Calculated properties

## unsupported 8-cation-layer (101) slab cleaved from ferroelectric o-HfO2 (Pca21), polar axis c, with 5 H2O taken up on each face per 36 Å² cell
r2SCAN+rVV10 results
remark: not checked against measurements; includes the effect of the field from its faces' net charge
excess stress per face perpendicular to the cell's 5.01 Å edge (positive if tensile): -1.33 N/m
magnitude of the shear excess stress per face along the cell's 5.01 Å edge: 0.43 N/m